Calculated properties

Sb₂Te₃, Te knock-on, tetradymite structure, 6 bonded Sb neighbours, 140-atom simulation cell, 0 K, lattice from r2SCAN+rVV10, PKA velocity along [0.66 -1 0.34 -0.02], misaligned 48° from the nearest bond direction, straight-line closest approach 0.9 Å to the Te atom 4.2 Å downstream, single MD trajectory after a 15.7 eV recoil; r²SCAN molecular dynamics; PKA displacement magnitude Δr(t = 7.51 fs) 0.36 angstrom; PKA displacement magnitude Δr(t = 12.18 fs) 0.59 angstrom; PKA displacement magnitude Δr(t = 16.94 fs) 0.81 angstrom; PKA displacement magnitude Δr(t = 24.33 fs) 1.15 angstrom; PKA displacement magnitude Δr(t = 35.02 fs) 1.59 angstrom; PKA displacement magnitude Δr(t = 54.33 fs) 2.25 angstrom
AlSb (space group F-43m), Al knock-on, primary knock-on atom with 4 bonds to Sb, given 11.9 eV of kinetic energy roughly 3° from [110], 38° from head-on with a bonded neighbor, aimed 0.2 Å wide of the Al atom 4.4 Å ahead, one 144-atom simulation at 0 K; r²SCAN molecular dynamics; PKA displacement magnitude Δr(t = 36.68 fs) 2.59 angstrom; PKA displacement magnitude Δr(t = 54.65 fs) 3.61 angstrom; PKA displacement magnitude Δr(t = 82.2 fs) 4.73 angstrom; PKA displacement magnitude Δr(t = 123.82 fs) 6.00 angstrom; PKA displacement magnitude Δr(t = 182.05 fs) 5.86 angstrom; PKA displacement magnitude Δr(t = 269.7 fs) 6.51 angstrom
WSe₂, W knock-on, 2H polytype (6 Se neighbours), 150-atom box at 0 K on the r2SCAN+rVV10 lattice, knock-on velocity parallel to [1 -0.71 -0.29 -0.73], 24° from head-on at a bonded neighbour, clearing the Se atom 2.3 Å ahead by 1.0 Å, single 27.1 eV knock-on run; r²SCAN molecular dynamics; PKA displacement magnitude Δr(t = 95.34 fs) 2.78 angstrom; PKA displacement magnitude Δr(t = 140.98 fs) 3.51 angstrom; PKA displacement magnitude Δr(t = 209.9 fs) 3.99 angstrom; PKA displacement magnitude Δr(t = 317.77 fs) 4.27 angstrom; PKA displacement magnitude Δr(t = 469.7 fs) 3.80 angstrom; PKA displacement magnitude Δr(t = 709.7 fs) 3.89 angstrom